Calculated properties

Calculations on Mg on Ga's site with added H near the interface of Al2O3 on GaN(0001) (3.5 Å into the GaN from interface 1, the Ga face, (0001), of GaN against Al2O3) with r²SCAN (remark: one site in one model; its depth differs with its charge; this method missed its lab check) yield an O-H bond distance, charge state 0 of 0.979 Å, a harmonic O-H stretch wavenumber, charge state 0 of 3400 cm-1, an anharmonic O-H stretch LVM frequency, charge state 0 of 3132 cm-1, a harmonic O-D stretching-mode wavenumber in the 0 charge state of 2475 cm-1 and an O-D local vibrational mode (LVM) frequency with anharmonic correction, charge state 0 of 2333 cm-1.